At the r2SCAN+rVV10 level, a Ge_{Si}[0] center in Ti2SiGe3 [C222, no. 21] (36 atoms per supercell) shows a density of states within about 0.4 eV of the Fermi level of 0.362 states/eV per atom.